Calculated properties

1. O_i in a-InGaZnO$_{4}$ (quench rate 270 K/ps): HISS (remark: a learned potential made the glass; not checked against measurements, and a related check on crystals missed) standard deviation over sites of the transition level (0/-2) 0.19 eV, standard deviation over sites of the transition level above valence band (0/-2) 0.24 eV
2. N_O defect in a-In-Zn-O (In/Zn = 1/1): DFT-HSE06 (remark: a learned potential made the glass; not checked against measurements, and a related check on crystals missed; a single hole may be bound too weakly) standard deviation over sites of the transition level (+1/0) 0.43 eV, standard deviation over sites of the transition level (0/-1) 0.27 eV, standard deviation over sites of the transition level above valence band (+1/0) 0.46 eV, standard deviation over sites of the transition level above valence band (0/-1) 0.31 eV
3. interstitial O in amorphous In-Ga-Zn-O with an In:Ga:Zn atomic ratio of 3:2:1: HSE06 (relaxed in HSE06) (remark: a learned potential made the glass; not checked against measurements, and a related check on crystals missed) standard deviation over sites of the transition level (0/-2) 0.16 eV, standard deviation over sites of the transition level (0/-1) 0.34 eV, standard deviation over sites of the transition level (-1/-2) 0.22 eV, standard deviation over sites of the transition level above valence band (0/-2) 0.17 eV, standard deviation over sites of the transition level above valence band (0/-1) 0.34 eV, standard deviation over sites of the transition level above valence band (-1/-2) 0.24 eV
4. an O vacancy in amorphous In-Ga oxide (In:Ga = 3:1): DD-PBE0 (remark: a learned potential made the glass; not checked against measurements; leaves out sites that trap nothing; some of its traps are shallow in r2SCAN, and may ionise in a larger cell) standard deviation over sites of the transition level (+2/0) 0.32 eV, standard deviation over sites of the transition level (+2/0, after any downhill hop at each charge) 0.35 eV, standard deviation over sites of the transition level (+2/0, with both charges kept at one site) 0.29 eV
5. O interstitial in an amorphous In-Ga mixed oxide (In:Ga = 1:2 by moles of metal): HISS (remark: a learned potential made the glass; not checked against measurements, and a related check on crystals missed) standard deviation over sites of the transition level (0/-2) 0.23 eV, standard deviation over sites of the transition level above valence band (0/-2) 0.24 eV
6. Cl_O in amorphous In-Ga-Zn-O (In:Ga:Zn = 1:1:4): HSE06 (relaxed in HSE06) (remark: a learned potential made the glass; not checked against measurements; some of its traps are shallow in r2SCAN, and may ionise in a larger cell) standard deviation over sites of the transition level (+1/-1) 0.26 eV
7. V_O-2H complex in a-InZnO with In:Zn = 1:3: HISS (remark: a learned potential made the glass; not checked against measurements) standard deviation over sites of the transition level (+2/0) 0.18 eV, standard deviation over sites of the transition level (+2/0, after any downhill hop at each charge) 0.10 eV
8. H interstitial in an amorphous Ga-Zn mixed oxide (Ga:Zn = 1:2 by moles of metal): DFT-r2SCAN (remark: a learned potential made the glass; not checked against measurements; the RPA puts such levels lower in energy) standard deviation over sites of the transition level (+1/-1, counting only the hydride at -1) 0.16 eV
9. N on O's site in amorphous In-Ga oxide (In:Ga = 1:1): HSE06 (relaxed in HSE06) (remark: a learned potential made the glass; not checked against measurements, and a related check on crystals missed) standard deviation over sites of the transition level (+1/-1) 0.36 eV, standard deviation over sites of the transition level (+1/0) 0.56 eV, standard deviation over sites of the transition level (0/-1) 0.35 eV, standard deviation over sites of the transition level above valence band (+1/-1) 0.36 eV, standard deviation over sites of the transition level above valence band (+1/0) 0.58 eV, standard deviation over sites of the transition level above valence band (0/-1) 0.32 eV
10. H_O (one H on an O site) in amorphous In-Ga-Zn oxide with In:Ga:Zn = 1:1:2: HISS (remark: a learned potential made the glass; not checked against measurements; some of its traps are shallow in r2SCAN, and may ionise in a larger cell) standard deviation over sites of the transition level (+1/-1) 0.29 eV, standard deviation over sites of the transition level (+1/-1, after any downhill hop at each charge) 0.31 eV
11. an O vacancy holding one H in amorphous In2O3: DD-PBE0 (remark: a learned potential made the glass; not checked against measurements; only 7 of 21 sites gave a value; leaves out sites that trap nothing; some of its traps are shallow in r2SCAN, and may ionise in a larger cell) standard deviation over sites of the transition level (+1/-1) 0.12 eV, standard deviation over sites of the transition level (+1/-1, after any downhill hop at each charge) 0.16 eV
12. oxygen vacancy in amorphous indium–gallium–zinc oxide (In:Ga:Zn atomic ratio 3:1:1): DD-PBE0 (remark: a learned potential made the glass; not checked against measurements; leaves out sites that trap nothing; some of its traps are shallow in r2SCAN, and may ionise in a larger cell) standard deviation over sites of the transition level (+2/0) 0.34 eV, standard deviation over sites of the transition level (+2/0, after any downhill hop at each charge) 0.30 eV, standard deviation over sites of the transition level (+2/0, with both charges kept at one site) 0.34 eV